Simulation summary

Calculations on SrBi2Te4 (strontium bismuth telluride) (Pnma, #62) with DFT (r2SCAN) yield a shear modulus of 14 GPa and a Young's modulus of 37 GPa.